First-principles data

PBEsol run on Hf5RuRh4 (P4/mmm, #123) finished: lowest optical phonon at the zone centre (negative if imaginary) = 43.75 cm⁻¹
HSE06 run on Ga6AlP2As5 (Cm, #8), Ge replacing Ga (site 6 of 6), on 1 of 12 sublattice sites (remark: doubtful) finished: substitution energy = 1.86 eV
PET-OMat-S (machine-learned potential) run on Ag2ZnIn(100) surface (I4/mmm, #139), 6.2 Å slab finished: surface energy = 0.65 J/m2
r²SCAN0 run on rock-salt GaN (Fm-3m), Sc substituting for Ga, 1 in 16 finished: theoretical widest gap near the Fermi level = 3.053 eV, theoretical gap between filled and empty levels = 3.053 eV; vs measured: undoped GaN (2H, P63mc): band gap = 3.4 eV
PET-OMat-S (machine-learned potential) run on InBi4Se7 (P-3m1, #164), neutral Se vacancy (site 2 of 4), supercell size: 36 atoms, reference: pure elements (remark: doubtful: it includes the strain energy of another functional's geometry) finished: formation energy = 1.38 eV
PBEsol run on HfZrCS (P-3m1, #164), neutral S vacancy, supercell size: 32 atoms, reference: pure elements finished: formation energy = 4.33 eV
HISS run on GdCuO3(100) surface (Pnma, #62), 12.5 Å slab finished: electron affinity = 5.26 eV
rMS-RPBEl run on Zr2BiO2 (I4/mmm), (101) surface, 10.6 Å film finished: work function = 2.37 eV
PBEsol run on Cu2SiSe3 (Cmc2_1, #36) finished: hole mass (harmonic mean over directions) = 0.597 m_e, shear modulus (Hill average) = 30.86 GPa, Young's modulus (Hill average) = 81.47 GPa, Poisson's ratio (Hill average) = 0.320, longitudinal speed of sound in a polycrystal = 4.663 km/s
BLYP run on Ru2Ir3Zn (P4/mmm, #123) finished: density of states within about 0.2 eV of the Fermi level = 0.737 states/eV per atom
PBEsol run on RuPt6Pd (P4/mmm, #123) finished: density of states within about 0.4 eV of the Fermi level = 1.409 states/eV per atom
WC run on Pd2Ni (I4/mmm), (001) surface, 10.9 Å film finished: net magnetic moment = 0.49 μB/atom